Computed values

In4Rh2IrBa (space group R-3m, no. 166) by r²SCAN → density of electronic states g(E) within roughly 0.2 eV on either side of the Fermi level 0.513 states/eV per atom
InSc3Y2N6 (space group P4mm, no. 99), point defect Al_In, 1 of 4 replaced by r²SCAN → length of lattice vector a 3.294 Å, c lattice constant 13.99 Å, mean dopant–neighbour distance over the 6 closest atoms 2.241 Å, ΔV_atom/V_atom -1.067 %
Ni2PdCo3 (11-20) surface (space group P3m1, no. 156), film thickness 5.1 Å by r²SCAN+rVV10 → density of electronic states g(E) within roughly 0.2 eV on either side of the Fermi level 0.878 states/eV per atom, spin polarization near the Fermi level -60.55 %, maximum spin magnetic moment on a single atom 2.151 μ_B
YScN2 (space group I41/amd), (001) surface, 9.3 Å film by TASK → theoretical bandgap 1.0 eV
MgSc2Sn2 (space group P4/mbm) by GGA-PBEsol → bulk elastic modulus 70 GPa
MnAl (space group Pm-3m), Pt substituting for Mn, 6.25% Pt by r²SCAN → density of electronic states g(E) within roughly 0.4 eV on either side of the Fermi level 0.500 states/eV per atom, spin polarization near the Fermi level -37.56 %, net spin magnetisation per cell 48.82 μ_B, maximum spin magnetic moment on a single atom 3.450 μ_B
Pt2S2SeTe (space group Cm, no. 8), neutral point defect Cu_i, 36-atom cell, chemical potentials of the pure elements by rev-vdW-DF2 (remark: doubtful: it includes the strain energy of another functional's geometry) → ΔE_f 1.3 eV
Pd5HfSc4 (space group P4/mmm, no. 123) by r²SCAN → density of electronic states g(E) within roughly 0.2 eV on either side of the Fermi level 0.669 states/eV per atom
Y3PTe2 (space group P-3m1, no. 164) by AM05 (remark: doubtful: it includes the strain energy of another functional's geometry) → formation energy -1.5 eV/atom
Nb2TaC2 (11-20) surface (space group R-3m, no. 166), film thickness 9.4 Å by HSE → work function 3.3 eV
hexagonal yttrium sesquioxide (space group P-3m1, no. 164), point defect Mo_Y, 1 of 12 replaced by r²SCAN → theoretical largest eigenvalue gap in the neighborhood of the Fermi level 2.458 eV, theoretical energy separation between the highest filled and lowest empty states 2.458 eV; vs experiment: undoped Y2O3 (Ia-3): band gap 5.5 eV
Mn8N, (111)-oriented film, ~8 Å thick, outermost Mn replaced by Fe by HSE (remark: doubtful) → work function 4.9 eV